Crystal & Space group & Method & Result \\
\hline
BeCN2 & I-4m2 & r2SCAN & mean phonon frequency (Be) 593 cm-1; mean phonon frequency (C) 904 cm-1; mean phonon frequency (N) 659 cm-1 \\
Pr2O2S & P-3m1 & r2SCAN & mean phonon frequency (Pr) 142 cm-1; mean phonon frequency (O) 381 cm-1; mean phonon frequency (S) 225 cm-1 \\
Zn2V3O8 & P1 & r²SCAN+U & mean phonon frequency (Zn) 180 cm-1; mean phonon frequency (V) 303 cm-1; mean phonon frequency (O) 461 cm-1 \\
MoO3 & R3c & r2SCAN & mean phonon frequency (Mo) 279 cm-1; mean phonon frequency (O) 451 cm-1 \\
EuTiO3Cl & C2/m & r2SCAN & mean phonon frequency (Eu) 126 cm-1; mean phonon frequency (Ti) 297 cm-1; mean phonon frequency (O) 422 cm-1; mean phonon frequency (Cl) 163 cm-1 \\
Sr6P3N & R-3 & r²SCAN+rVV10 & mean phonon frequency (Sr) 115 cm-1; mean phonon frequency (P) 208 cm-1; mean phonon frequency (N) 306 cm-1 \\
AlSiP & P3m1 & r2SCAN & mean phonon frequency (Al) 309 cm-1; mean phonon frequency (Si) 331 cm-1; mean phonon frequency (P) 307 cm-1 \\
CdSbP & C2 & r²SCAN+rVV10 & mean phonon frequency (Cd) 88 cm-1; mean phonon frequency (Sb) 118 cm-1; mean phonon frequency (P) 276 cm-1 \\
lithium metaborate & I-42d & r2SCAN & mean phonon frequency (Li) 441 cm-1; mean phonon frequency (B) 840 cm-1; mean phonon frequency (O) 586 cm-1 \\
KCr(C2O4)2·2H2O & C2/m & r²SCAN+U & mean phonon frequency (K) 100 cm-1; mean phonon frequency (Cr) 327 cm-1; mean phonon frequency (H) 1672 cm-1; mean phonon frequency (C) 950 cm-1; mean phonon frequency (O) 498 cm-1 \\
Ca2SnS4 & Cmmm & r²SCAN+rVV10 & mean phonon frequency (Ca) 188 cm-1; mean phonon frequency (Sn) 131 cm-1; mean phonon frequency (S) 230 cm-1 \\
SbTeSe & C2/m & r²SCAN+rVV10 & mean phonon frequency 105 cm-1; Debye temperature of the mean phonon frequency 201 K; widest phonon gap 46 cm-1; zero point energy 19.5 meV/atom; isochoric specific heat at 298 K 0.222 J/(g K) \\
CaIn2 & P63/mmc & r2SCAN & mean phonon frequency (Ca) 151 cm-1; mean phonon frequency (In) 105 cm-1 \\
BaY2Te4 & Pnma & r²SCAN+rVV10 & mean phonon frequency (Ba) 78 cm-1; mean phonon frequency (Y) 130 cm-1; mean phonon frequency (Te) 96 cm-1 \\
eta-Ti3NiAl2N & - & r2SCAN & mean phonon frequency (Ti) 248 cm-1; mean phonon frequency (Ni) 200 cm-1; mean phonon frequency (Al) 333 cm-1; mean phonon frequency (N) 495 cm-1 \\
Sr2TmSbO6 & P21/c & r2SCAN & mean phonon frequency (Sr) 130 cm-1; mean phonon frequency (Tm) 154 cm-1; mean phonon frequency (Sb) 252 cm-1; mean phonon frequency (O) 408 cm-1 \\